Computed values

According to DD-PBE0 + transition-state theory with r2SCAN prefactors, O-site vacancy in the amorphous phase of InGaZnO4 (mean of the samples) (remark: a learned potential made the glass; not checked against measurements) has a log10 diffusion coefficient (cm²/s) of the defect with charge +2 at T = 100 °C of -20.2, a log10 diffusion coefficient (cm²/s) of the defect with charge +2 at T = 200 °C of -16.2, a log10 diffusion coefficient (cm²/s) of the defect with charge +2 at T = 300 °C of -13.6 and a log10 diffusion coefficient (cm²/s) of the defect with charge +2 at T = 400 °C of -11.8.

At the r2SCAN + transition-state theory level, H at an interstitial site in amorphous In-Zn oxide (In:Zn = 1:5 at. ratio) (mean of the samples) (remark: a learned potential made the glass; the activation energy is too high, to judge by measurements) shows a trap-limited defect diffusivity at 100 °C as log10(D in cm²/s), EF at the CBM, trapping in charge state -1 of -16.2, a trap-limited defect diffusivity at 200 °C as log10(D in cm²/s), EF at the CBM, trapping in charge state -1 of -13.1, a trap-limited defect diffusivity at 300 °C as log10(D in cm²/s), EF at the CBM, trapping in charge state -1 of -11.1 and a trap-limited defect diffusivity at 400 °C as log10(D in cm²/s), EF at the CBM, trapping in charge state -1 of -9.7.

At the DD-PBE0 + transition-state theory with r2SCAN prefactors level, H at an interstitial site in amorphous Ga-Zn oxide (Ga:Zn = 1:2 at. ratio) (mean of the samples) (remark: a learned potential made the glass; the activation energy is too high, to judge by measurements) shows a log10 diffusion coefficient (cm²/s) of the defect with charge +1 at T = 100 °C of -19.8, a log10 diffusion coefficient (cm²/s) of the defect with charge +1 at T = 200 °C of -15.9, a log10 diffusion coefficient (cm²/s) of the defect with charge +1 at T = 300 °C of -13.4 and a log10 diffusion coefficient (cm²/s) of the defect with charge +1 at T = 400 °C of -11.6.

According to HSE06 + transition-state theory with r2SCAN prefactors, interstitial H in amorphous In-Zn oxide (In:Zn = 5:1) (174-atom sample no. 3) (remark: a learned potential made the glass; the activation energy is too high, to judge by measurements; corrected for the glass's own relaxation) has a log10 diffusion coefficient (cm²/s) of the defect with charge +1 at T = 100 °C of -15.6, a log10 diffusion coefficient (cm²/s) of the defect with charge +1 at T = 200 °C of -12.6, a log10 diffusion coefficient (cm²/s) of the defect with charge +1 at T = 300 °C of -10.7 and a log10 diffusion coefficient (cm²/s) of the defect with charge +1 at T = 400 °C of -9.3.

According to DD-PBE0 + transition-state theory with r2SCAN prefactors, H interstitial defect in amorphous Ga2O3 (N = 180 atoms, sample 8) (remark: a learned potential made the glass; the activation energy is too high, to judge by measurements) has a trap-limited defect diffusivity at 100 °C as log10(D in cm²/s), EF at the CBM, trapping in charge state -1 of -31.6, a trap-limited defect diffusivity at 200 °C as log10(D in cm²/s), EF at the CBM, trapping in charge state -1 of -25.3, a trap-limited defect diffusivity at 300 °C as log10(D in cm²/s), EF at the CBM, trapping in charge state -1 of -21.1 and a trap-limited defect diffusivity at 400 °C as log10(D in cm²/s), EF at the CBM, trapping in charge state -1 of -18.2.

According to r2SCAN + transition-state theory, H_i defect in amorphous In-Ga-Zn oxide, cation ratio In:Ga:Zn = 1:3:2 (N = 168 atoms, sample 1) (remark: a learned potential made the glass; the activation energy is too high, to judge by measurements) has a trap-limited defect diffusivity at 100 °C as log10(D in cm²/s), EF at the CBM, trapping in charge state -1 of -19.5, a trap-limited defect diffusivity at 200 °C as log10(D in cm²/s), EF at the CBM, trapping in charge state -1 of -15.6, a trap-limited defect diffusivity at 300 °C as log10(D in cm²/s), EF at the CBM, trapping in charge state -1 of -13.1 and a trap-limited defect diffusivity at 400 °C as log10(D in cm²/s), EF at the CBM, trapping in charge state -1 of -11.3.